Relaxed structures from a DFT study of Ti on Zr's site next to interstitial O in ZrO2 (P21/c)

They can include metastable forms, forms that only their symmetry keeps from distorting, and reference structures, such as a clean host or a free molecule. Many lattices were held, and may come from another functional. Learned potentials proposed many of the starting structures, and made any amorphous part.

A supercell with the defect (49 O, 1 Ti and 23 Zr atoms, charge +1, net moment 1 μB), relaxed in r2SCAN:
73
Lattice="-6.0151 5.2249 5.2704 -6.0151 -5.2249 5.2704 3.43 0 10.5114" pbc="T T T"
O -3.446 0.946 3.382
Zr -1.777 -0.235 3.747
Zr -4.678 -2.848 4.14
Zr -4.634 2.434 4.156
O -2.99 -1.705 4.477
O -1.1 1.266 5.148
O -5.904 -1.27 5.358
O -0.642 -1.28 5.388
O -5.777 3.985 5.385
O -3.922 -3.526 6.04
O -3.892 1.697 6.052
Zr -7.331 -2.467 6.439
Zr -2.203 -2.413 6.367
Zr -2.187 2.819 6.395
Zr -5.123 0.216 6.766
Zr 0.014 0.226 6.777
O -3.431 -0.934 7.094
O -6.7 1.318 7.746
O -6.676 -3.898 7.781
O -1.561 1.3 7.788
O -6.21 -1.36 8.027
O -1.082 -1.358 8.007
O -6.217 3.875 8.019
O -4.328 -4.334 8.693
O -9.486 0.895 8.673
O -4.359 0.892 8.655
O 0.739 1.047 8.702
Zr -7.769 -0.227 9.021
Zr -2.667 -0.247 8.98
Zr 2.514 -0.195 9.002
Zr -5.526 -2.853 9.439
Ti -0.546 2.229 9.366
Zr -5.551 2.38 9.403
O -8.979 -1.679 9.8
O -3.84 -1.724 9.753
O -3.877 3.53 9.755
O -1.943 1.284 10.326
O -7.119 1.273 10.404
O -1.502 -1.263 10.633
O -6.633 -1.278 10.676
O 0.36 1.736 11.188
O -4.766 -3.534 11.326
O -4.747 1.655 11.255
Zr -3.052 -2.403 11.636
Zr -3.095 2.864 11.631
Zr -5.959 0.221 12.033
Zr -0.768 0.231 11.992
Zr -11.093 0.201 12.077
O -9.389 -0.914 12.4
O -4.26 -0.92 12.405
O 0.909 -0.883 12.353
O -4.308 4.334 12.408
O -2.389 -3.894 13.02
O -7.521 1.289 13.042
O -2.352 1.34 12.981
O -1.883 -1.337 13.26
O -1.958 3.9 13.289
O -7.058 -1.471 13.37
O -5.081 1.091 13.803
Zr -3.38 -0.101 14.17
Zr -8.623 -0.262 14.296
Zr -6.41 2.412 14.685
O -4.892 -1.732 14.908
O -4.729 3.592 15.022
O -5.125 -0.486 15.439
O -2.774 1.329 15.624
O -2.855 -3.924 15.654
O -7.953 1.254 15.664
O -7.558 -1.329 15.934
O -5.629 1.732 16.575
Zr -3.914 2.845 16.878
Zr -6.809 0.184 17.286
O -5.182 -1.046 17.727

A supercell with the defect (49 O, 1 Ti and 23 Zr atoms, charge +1, net moment 1 μB), relaxed in HSE06:
73
Lattice="-6.0151 5.2249 5.2704 -6.0151 -5.2249 5.2704 3.43 0 10.5114" pbc="T T T"
O -3.434 0.966 3.36
Zr -1.784 -0.235 3.747
Zr -4.679 -2.846 4.145
Zr -4.623 2.435 4.16
O -3.005 -1.686 4.498
O -1.086 1.266 5.142
O -5.929 -1.268 5.367
O -0.657 -1.281 5.393
O -5.786 3.985 5.397
O -3.912 -3.544 6.024
O -3.878 1.676 6.031
Zr -2.207 -2.416 6.366
Zr -2.188 2.82 6.398
Zr -7.331 -2.47 6.455
Zr -5.118 0.218 6.769
Zr 0.02 0.219 6.77
O -3.447 -0.959 7.115
O -6.683 1.32 7.739
O -6.662 -3.898 7.78
O -1.549 1.281 7.773
O -6.222 -1.361 8.042
O -1.096 -1.369 8.01
O -6.231 3.878 8.027
O -4.344 0.909 8.633
O -4.318 -4.318 8.68
O -9.48 0.913 8.662
O 0.737 1.039 8.689
Zr -2.672 -0.254 8.974
Zr -7.778 -0.226 9.02
Zr 2.516 -0.201 9.008
Ti -0.542 2.199 9.35
Zr -5.52 -2.854 9.449
Zr -5.545 2.379 9.399
O -8.987 -1.663 9.818
O -3.853 -1.705 9.776
O -3.892 3.55 9.775
O -1.925 1.284 10.309
O -7.105 1.278 10.393
O -1.511 -1.26 10.639
O -6.646 -1.276 10.692
O -4.733 1.642 11.228
O 0.371 1.73 11.171
O -4.755 -3.548 11.316
Zr -3.053 -2.396 11.636
Zr -3.103 2.874 11.632
Zr -5.941 0.233 12.029
Zr -0.76 0.236 11.988
Zr -11.085 0.202 12.083
O -9.402 -0.933 12.422
O -4.264 -0.926 12.419
O 0.899 -0.894 12.37
O -4.316 4.319 12.43
O -2.381 -3.89 13.02
O -7.509 1.276 13.031
O -2.341 1.339 12.972
O -1.893 -1.33 13.267
O -1.966 3.9 13.305
O -7.085 -1.501 13.391
O -5.077 1.098 13.789
Zr -3.376 -0.084 14.16
Zr -8.626 -0.263 14.301
Zr -6.398 2.405 14.68
O -4.909 -1.725 14.895
O -4.732 3.602 15.04
O -5.135 -0.519 15.412
O -2.761 1.331 15.616
O -2.847 -3.922 15.654
O -7.94 1.267 15.657
O -7.589 -1.301 15.96
O -5.619 1.722 16.56
Zr -3.919 2.849 16.877
Zr -6.809 0.195 17.293
O -5.175 -1.036 17.724

A supercell with the defect (49 O, 1 Ti and 23 Zr atoms, charge +1, net moment 1 μB), relaxed in PBEsol:
73
Lattice="-6.0151 5.2249 5.2704 -6.0151 -5.2249 5.2704 3.43 0 10.5114" pbc="T T T"
O -3.443 0.946 3.378
Zr -1.775 -0.241 3.745
Zr -4.68 -2.857 4.137
Zr -4.636 2.425 4.157
O -2.993 -1.704 4.478
O -1.098 1.265 5.147
O -5.903 -1.27 5.361
O -0.646 -1.278 5.387
O -5.778 3.986 5.385
O -3.917 -3.529 6.034
O -3.889 1.694 6.048
Zr -7.325 -2.459 6.437
Zr -2.204 -2.405 6.365
Zr -2.186 2.826 6.396
Zr -5.127 0.223 6.767
Zr 0.01 0.233 6.776
O -3.437 -0.938 7.099
O -6.696 1.321 7.748
O -6.67 -3.897 7.78
O -1.561 1.298 7.785
O -6.212 -1.36 8.03
O -1.085 -1.358 8.006
O -6.22 3.875 8.019
O -4.324 -4.332 8.69
O -9.48 0.897 8.667
O -4.355 0.894 8.654
O 0.742 1.042 8.7
Zr -2.666 -0.254 8.979
Zr -7.766 -0.236 9.022
Zr 2.518 -0.203 8.999
Zr -5.527 -2.861 9.442
Ti -0.544 2.221 9.364
Zr -5.555 2.374 9.403
O -8.983 -1.678 9.802
O -3.844 -1.721 9.76
O -3.882 3.533 9.758
O -1.941 1.281 10.327
O -7.116 1.272 10.404
O -1.503 -1.262 10.634
O -6.637 -1.277 10.677
O 0.366 1.734 11.187
O -4.764 -3.533 11.327
O -4.746 1.656 11.255
Zr -3.049 -2.395 11.639
Zr -3.095 2.874 11.63
Zr -5.964 0.229 12.032
Zr -0.771 0.24 11.993
Zr -11.095 0.21 12.076
O -9.394 -0.915 12.403
O -4.269 -0.922 12.41
O 0.905 -0.885 12.355
O -4.312 4.334 12.41
O -2.383 -3.896 13.017
O -7.52 1.291 13.041
O -2.353 1.341 12.983
O -1.888 -1.34 13.259
O -1.959 3.897 13.288
O -7.064 -1.473 13.368
O -5.081 1.092 13.8
Zr -3.385 -0.106 14.171
Zr -8.62 -0.267 14.296
Zr -6.413 2.408 14.685
O -4.894 -1.735 14.916
O -4.729 3.59 15.022
O -5.118 -0.481 15.441
O -2.771 1.327 15.627
O -2.851 -3.926 15.654
O -7.95 1.257 15.662
O -7.562 -1.322 15.934
O -5.623 1.732 16.568
Zr -3.91 2.853 16.877
Zr -6.805 0.191 17.281
O -5.184 -1.049 17.731

A supercell with the defect (49 O, 1 Ti and 23 Zr atoms, charge +1, net moment 1 μB), relaxed in RPBE:
73
Lattice="-6.0151 5.2249 5.2704 -6.0151 -5.2249 5.2704 3.43 0 10.5114" pbc="T T T"
O -3.454 0.93 3.4
Zr -1.774 -0.239 3.748
Zr -4.68 -2.851 4.141
Zr -4.635 2.431 4.155
O -2.979 -1.72 4.461
O -1.113 1.264 5.151
O -5.884 -1.27 5.355
O -0.629 -1.279 5.385
O -5.767 3.987 5.38
O -3.932 -3.506 6.062
O -3.902 1.714 6.072
Zr -7.326 -2.459 6.437
Zr -2.199 -2.408 6.371
Zr -2.184 2.825 6.395
Zr -5.125 0.219 6.763
Zr 0.011 0.23 6.777
O -3.42 -0.917 7.075
O -6.715 1.317 7.749
O -6.686 -3.896 7.784
O -1.573 1.304 7.789
O -6.199 -1.359 8.021
O -1.073 -1.357 8.006
O -6.207 3.872 8.013
O -4.339 -4.35 8.711
O -9.494 0.883 8.693
O -4.371 0.877 8.671
O 0.738 1.038 8.712
Zr -7.765 -0.231 9.024
Zr -2.667 -0.248 8.981
Zr 2.516 -0.201 9.003
Zr -5.531 -2.857 9.438
Ti -0.548 2.231 9.365
Zr -5.557 2.375 9.4
O -3.831 -1.74 9.735
O -3.872 3.515 9.735
O -8.972 -1.69 9.79
O -1.957 1.28 10.332
O -7.132 1.272 10.412
O -1.494 -1.262 10.631
O -6.621 -1.277 10.669
O 0.358 1.743 11.204
O -4.774 -3.522 11.341
O -4.753 1.658 11.261
Zr -3.05 -2.401 11.637
Zr -3.096 2.864 11.629
Zr -5.967 0.224 12.035
Zr -0.769 0.235 11.99
Zr -11.097 0.208 12.074
O 0.917 -0.872 12.34
O -9.38 -0.894 12.38
O -4.258 -0.912 12.39
O -4.306 4.338 12.394
O -2.398 -3.895 13.022
O -2.354 1.344 12.981
O -7.53 1.294 13.05
O -1.872 -1.342 13.255
O -1.952 3.898 13.286
O -7.046 -1.463 13.359
O -5.072 1.107 13.799
Zr -3.375 -0.105 14.168
Zr -8.624 -0.264 14.296
Zr -6.417 2.41 14.687
O -4.87 -1.747 14.891
O -4.73 3.588 15.014
O -5.113 -0.484 15.433
O -2.781 1.329 15.626
O -2.864 -3.927 15.657
O -7.964 1.251 15.669
O -7.552 -1.331 15.93
O -5.638 1.741 16.592
Zr -3.912 2.848 16.878
Zr -6.814 0.184 17.29
O -5.189 -1.053 17.733
